Calculated properties

Within r²SCAN, trigonal Zr2CuAu3Al2 (space group P3m1) is found to have a nearest neighbours (Cu–Al) of 2.59 Å, a nearest neighbours (Au–Al) of 2.65 Å, a nearest neighbours (Zr–Au) of 2.78 Å and a nearest neighbours (Zr–Cu) of 2.83 Å.
Within r²SCAN+rVV10, triclinic C16H10O10Zn2 (space group P-1) is found to have a nearest neighbours (H–O) of 0.98 Å, a nearest neighbours (H–C) of 1.08 Å, a nearest neighbours (C–O) of 1.26 Å, a nearest neighbours (C–C) of 1.38 Å and a nearest neighbours (Zn–O) of 1.94 Å.
Y3Fe2CoNi6 (space group R-3m) was studied in r²SCAN, where its nearest neighbours (Fe–Ni) equals 2.41 Å, its nearest neighbours (Co–Ni) equals 2.53 Å, its nearest neighbours (Y–Ni) equals 2.88 Å and its nearest neighbours (Y–Fe) equals 2.89 Å.
rhombohedral Cu2Au4ZnIn (space group R-3m) was studied in r²SCAN, where its nearest neighbours (Au–Zn) equals 2.61 Å, its nearest neighbours (Cu–Au) equals 2.69 Å and its nearest neighbours (Au–In) equals 2.80 Å.
NaSi3As3 (space group Pbam) was studied in r²SCAN, where its nearest neighbours (Si–Si) equals 2.32 Å, its nearest neighbours (Si–As) equals 2.34 Å and its nearest neighbours (Na–Si) equals 3.26 Å.
Zn5Ga3 (space group I-4m2) was studied in r²SCAN, where its nearest neighbours (Zn–Ga) equals 2.75 Å and its nearest neighbours (Zn–Zn) equals 2.76 Å.
Within r²SCAN, hexagonal La3AuGeS7 (space group P6_3) is found to have a nearest neighbours (Ge–S) of 2.19 Å, a nearest neighbours (Au–S) of 2.43 Å and a nearest neighbours (La–S) of 2.93 Å.
Within r²SCAN, hexagonal La3S5 (space group P6_3/mcm) is found to have a nearest neighbours (La–S) of 2.88 Å and a nearest neighbours (S–S) of 2.89 Å.
monoclinic Na3YSc2Se6 (space group C2/m) was studied in r²SCAN, where its nearest neighbours (Sc–Se) equals 2.74 Å, its nearest neighbours (Y–Se) equals 2.84 Å and its nearest neighbours (Na–Se) equals 2.93 Å.
Within r²SCAN, trigonal NaTb(SO4)2·H2O (space group P3_121) is found to have a nearest neighbours (H–O) of 0.96 Å, a nearest neighbours (S–O) of 1.47 Å, a nearest neighbours (Na–O) of 2.37 Å and a nearest neighbours (Tb–O) of 2.37 Å.
rhombohedral Ba3Pt7B2 (space group R-3m) was studied in r²SCAN, where its nearest neighbours (Pt–B) equals 2.18 Å, its nearest neighbours (Pt–Pt) equals 2.81 Å and its nearest neighbours (Ba–Pt) equals 3.22 Å.
Within r²SCAN, tetragonal IrCu4Zn4 (space group I4/mmm) is found to have a nearest neighbours (Cu–Cu) of 2.50 Å, a nearest neighbours (Cu–Zn) of 2.59 Å and a nearest neighbours (Ir–Zn) of 2.63 Å.